crystal	space group	case	theory	remark	result
Ga4In2P3Sb3	#156	fixed In2Al4P3Sb3 cell	DFT (r2SCAN)	-	mean distance to the nearest neighbour 2.497 Å; mean distance from the Ga site to its 4 nearest neighbours 2.534 Å
FeBeSi	#107	fixed BeOsSi cell	DFT (r2SCAN)	-	mean distance to the nearest neighbour 2.447 Å; mean distance from the Fe site to its 10 nearest neighbours 2.472 Å
CuMoHf6	#47	fixed Ti6MoCu cell	DFT (r2SCAN)	-	mean distance to the nearest neighbour 2.712 Å; mean distance from the Hf site to its first shell of neighbours 2.925 Å
sinoite (disilicon dinitride oxide)	-	strained +3.6% in shear between [100] and [010]	hybrid DFT (HSE06)	-	mean distance to the nearest neighbour 1.661 Å; shortest distance from O to its first shell of neighbours 1.622 Å; longest distance from O to its first shell of neighbours 1.623 Å
Co2GaGe	Fm-3m	+2.25% uniaxial strain along [111], other dimensions held	DFT (PBEsol)	-	mean distance to the nearest neighbour 2.480 Å; shortest distance from Co to its first shell of neighbours 2.479 Å; longest distance from Co to its first shell of neighbours 2.537 Å
ZnCdTe2	#115	+3% axial strain along [110] at fixed cross-section	hybrid DFT (HSE06)	-	mean distance to the nearest neighbour 2.745 Å; shortest distance from Cd to its first shell of neighbours 2.849 Å; longest distance from Cd to its first shell of neighbours 2.849 Å
Au12Mn3Sc	#123	fixed ScMn3Pd12 cell	DFT (PBEsol)	-	mean distance to the nearest neighbour 2.725 Å; mean distance from the Au site to its 12 nearest neighbours 2.741 Å
Pd3HfTe2Se6	#1	fixed PtPd3Te2Se6 cell	DFT (r2SCAN)	-	mean distance to the nearest neighbour 2.554 Å; mean distance from the Hf site to its 6 nearest neighbours 2.698 Å
Ru2Ta3	#166	fixed Mo3Ru2 cell	DFT (r2SCAN)	-	mean distance to the nearest neighbour 2.683 Å; mean distance from the Ta site to its 12 nearest neighbours 2.811 Å
Pd4CaO8	#166	biaxially strained by +3% in the (0001) plane, cell otherwise fixed	DFT (r2SCAN)	-	mean distance to the nearest neighbour 2.091 Å; shortest distance from O to its first shell of neighbours 2.041 Å; longest distance from O to its first shell of neighbours 2.210 Å
Mo3Nb2Ti	#65	biaxially strained by +1.5% in the (010) plane, cell otherwise fixed	DFT (r2SCAN)	-	mean distance to the nearest neighbour 2.778 Å; shortest distance from Mo to its first shell of neighbours 2.765 Å; longest distance from Mo to its first shell of neighbours 2.811 Å
Sn5CdO6	-	nanosheet, biaxially strained in plane by -0.8%	DFT (r2SCAN)	-	mean distance to the nearest neighbour 2.162 Å; height between the outermost atoms 2.397 Å; shortest distance from Cd to its first shell of neighbours 2.173 Å; longest distance from Cd to its first shell of neighbours 2.219 Å
Ni4SrBa3O8	#44	+1% axial strain along [001] at fixed cross-section	DFT (r2SCAN)	-	mean distance to the nearest neighbour 2.079 Å; shortest distance from O to its first shell of neighbours 1.877 Å; longest distance from O to its first shell of neighbours 1.890 Å
hexagonal Mn3Ge	#194	+1.5% axial strain along [0001] at fixed cross-section	DFT (r2SCAN)	-	mean distance to the nearest neighbour 2.704 Å; shortest distance from Mn to its first shell of neighbours 2.700 Å; longest distance from Mn to its first shell of neighbours 2.762 Å
FeMoO4	Cmcm	on the lattice of CuMoO4	DFT (r2SCAN)	-	mean distance to the nearest neighbour 1.819 Å; mean distance from the Fe site to its 4 nearest neighbours 2.051 Å
indium antimonide (InSb)	#63	strained +4.5% in shear between [010] and [100]	DFT (r2SCAN)	-	mean distance to the nearest neighbour 2.963 Å; shortest distance from Sb to its first shell of neighbours 2.855 Å; longest distance from Sb to its first shell of neighbours 4.080 Å
CrVP	#189	fixed TiCrP cell	DFT (r2SCAN)	-	mean distance to the nearest neighbour 2.398 Å; mean distance from the V site to its 11 nearest neighbours 2.651 Å
WV2N3	#143	biaxially strained by +2% in the (0001) plane, cell otherwise fixed	DFT (r2SCAN)	-	mean distance to the nearest neighbour 1.997 Å; shortest distance from V to its first shell of neighbours 1.934 Å; longest distance from V to its first shell of neighbours 2.099 Å
CaRhFeAsP	Imm2	+1.5% shear strain between [010] and [001]	DFT (r2SCAN)	-	mean distance to the nearest neighbour 2.450 Å; shortest distance from As to its first shell of neighbours 2.387 Å; longest distance from As to its first shell of neighbours 2.997 Å
hexagonal palladium monotelluride	-	strained +2.25% in shear between [1-100] and [0001]	DFT (r2SCAN)	-	mean distance to the nearest neighbour 2.786 Å; shortest distance from Te to its first shell of neighbours 2.784 Å; longest distance from Te to its first shell of neighbours 2.839 Å
V2HfSSe5	#156	fixed HfZr2SSe5 cell	r²SCAN+D3(BJ)	-	mean distance to the nearest neighbour 2.576 Å; mean distance from the V site to its 6 nearest neighbours 2.550 Å
SrRhO6Br	P312	on the lattice of SrRhO6I	hybrid DFT (HSE06)	doubtful: two programs disagree under PBEsol	mean distance to the nearest neighbour 1.932 Å; mean distance from the Br site to its 6 nearest neighbours 1.828 Å
V5Ir4Pd	P4/mmm	on the lattice of Nb5Ir4Pd	DFT (r2SCAN)	-	mean distance to the nearest neighbour 2.762 Å; mean distance from the V site to its 12 nearest neighbours 2.826 Å
Ge4SSe2Te	#6	strained +3% in shear between [010] and [100]	rev-vdW-DF2	-	mean distance to the nearest neighbour 2.554 Å; shortest distance from S to its first shell of neighbours 2.421 Å; longest distance from S to its first shell of neighbours 2.537 Å